| Compound | System | Theory | Remark | Segregation energy from the film's middle (negative if favorable) [eV per In] |
|---|---|---|---|---|
| substrate-free HfO$_{2}$ film 6 cation layers thick, cut parallel to the (101) plane of the tetragonal P42/nmc crystal | In in the cation layer nearest the surface, 2 In-for-Hf substitution and 1 missing O per 45 Å² cell, nothing adsorbed, axes of the 3.6 × 3.6 × 5.2 Å cell | LDA on r²SCAN+rVV10 geometries | the same calculation in r2SCAN+rVV10 missed its lab check; includes the doped film's leaving its phase; the doped film is only metastable with the dopants in the middle | -1.305 |